Calculated properties

| crystal | system | theory | remark | result |
|---|---|---|---|---|
| baddeleyite-type hafnium dioxide | S–vacancy complex (S<sub>O</sub>–Vac<sub>O</sub>), in the lowest form on its migration path | HSE06 | a rival form or path lies close; not checked against measurements | min eig(P<sub>ij</sub>), elastic dipole tensor, q = +2, E<sub>F</sub> − E<sub>VBM</sub> = 0 (positive for expansion) 6.0 eV; second-largest principal value of the elastic dipole tensor P<sub>ij</sub> at q = +2 with the Fermi level at the valence band edge (positive sign for expansion) 11.9 eV; highest principal component of the elastic dipole tensor, P<sub>max</sub> (charge state +2, Fermi level at the valence band maximum, positive for expansion of the host) 16.1 eV |
| 4H-carborundum | Rh at an interstitial site (Rh<sub>i</sub>), in its lowest form at each charge | DD-r2SCAN | the spin is unsure; not checked against measurements | min eig(P<sub>ij</sub>), elastic dipole tensor, q = +1, E<sub>F</sub> − E<sub>VBM</sub> = 0 (positive for expansion) 15.3 eV; second-largest principal value of the elastic dipole tensor P<sub>ij</sub> at q = +1 with the Fermi level at the valence band edge (positive sign for expansion) 25.1 eV; highest principal component of the elastic dipole tensor, P<sub>max</sub> (charge state +1, Fermi level at the valence band maximum, positive for expansion of the host) 25.1 eV |